DFT results

| formula | theory | remark | result |
|---|---|---|---|
| isolated W adatom on Al(111) under 1.5% biaxial tensile strain | DFT-PBEsol | not checked against measurements | lowest-barrier direction's hop activation energy 0.544 eV; surface exchange barrier 0.125 eV |
| adsorbed Ag monomer on fully F-capped Si(111) (one F per topmost Si) | rev-vdW-DF2 | the same calculation in r2SCAN+rVV10 missed its lab check on barriers; an idealized termination | lowest-barrier direction's hop activation energy 0.102 eV |
| a single Ni adatom on Cu(100) under 3% of biaxial compression | r2SCAN+rVV10 | not checked against measurements | lowest-barrier direction's hop activation energy 0.579 eV; surface exchange barrier 1.035 eV |
| a single Ta adatom on Mo(100) | RPBE | the same calculation in r2SCAN+rVV10 missed its lab check on barriers | lowest-barrier direction's hop activation energy 1.303 eV; surface exchange barrier 1.537 eV |
| Cr monomer on Pt(100) | RPBE | the same calculation in r2SCAN+rVV10 missed its lab check on barriers | lowest-barrier direction's hop activation energy 0.876 eV; surface exchange barrier 0.385 eV |
| F monomer on Rh(100) | r2SCAN+rVV10 | this method missed its lab check on barriers; the program warned about an electronic state | lowest-barrier direction's hop activation energy 0.150 eV |